DFT results

Within HSE06 hybrid DFT, AgYSrSe₃ in Cmcm is found to have a lattice parameter a of 4.180 Å, a b lattice parameter of 13.81 Å, a cell length c of 10.71 Å, a mass density of 5.597 g/cm3 and a mean NN distance of 2.742 Å. Within r2SCAN+D3(BJ), Mo₂SSe₂Te in R3m (+1.2% equibiaxial strain in (0001)) is found to have a lattice parameter a of 3.365 Å, a cell length c of 38.85 Å, a mass density of 6.664 g/cm3, a mean NN distance of 2.531 Å, a smallest first-neighbour distance of sulfur of 2.441 Å and a maximum first-shell bond length around sulfur of 2.441 Å. Within r2SCAN meta-GGA, ordered InAs₀.₂₅Sb₀.₇₅ in Pmm2 is found to have a lattice parameter a of 4.558 Å, a b lattice parameter of 9.137 Å, a cell length c of 6.432 Å, a mass density of 5.575 g/cm3, a mean NN distance of 2.748 Å and a smallest first-neighbour distance of antimony of 2.817 Å. Within HSE06 hybrid DFT, LaHS₂ in P2₁/m (uniaxially strained by -2% along [100]) is found to have a lattice parameter a of 5.443 Å, a b lattice parameter of 4.534 Å, a cell length c of 7.603 Å, a mass density of 3.804 g/cm3, a mean NN distance of 2.097 Å and a smallest first-neighbour distance of hydrogen of 1.341 Å. Within r2SCAN meta-GGA, wurtzite BeS in P63mc (+1.5% biaxial strain in the (11-20) plane) is found to have a lattice parameter a of 3.470 Å, a cell length c of 5.751 Å, a mass density of 2.299 g/cm3, a mean NN distance of 2.116 Å, a smallest first-neighbour distance of beryllium of 2.116 Å and a maximum first-shell bond length around beryllium of 2.147 Å. Measurements on unstrained BeS (ZnS type, F-43m) find a density of 2.36 g/cm³. Within r2SCAN+D3(BJ), I₂Br in C2 (uniaxially strained by +3% along [010]) is found to have a lattice parameter a of 7.007 Å, a b lattice parameter of 5.734 Å, a cell length c of 12.56 Å, a mass density of 4.516 g/cm3, a mean NN distance of 2.760 Å and a smallest first-neighbour distance of bromine of 2.716 Å. Within DFT (PBEsol), Zr2TiCu in P4/mmm is found to have a lattice parameter a of 3.062 Å, a cell length c of 7.727 Å, a mass density of 6.735 g/cm3 and a mean NN distance of 2.863 Å. Within r2SCAN meta-GGA, InScY₂N₄ in Cmmm (P = 4 GPa) is found to have a lattice parameter a of 6.647 Å, a b lattice parameter of 9.451 Å, a cell length c of 3.347 Å, a mass density of 6.218 g/cm3, a mean NN distance of 2.317 Å and a smallest first-neighbour distance of yttrium of 2.361 Å.